First-principles data

a free-standing (111) film of 5 cation layers cut from monoclinic (P21/c) HfO2, with 1 H2O taken up on each face per 49 Å² cell
functional: r²SCAN+rVV10
remark: the same calculation in HSE06 missed its lab check; sensitive to the arrangement of H; the k-mesh can miss a band edge
ionisation energy from the bulk band edge (mean of both faces): 7.12 eV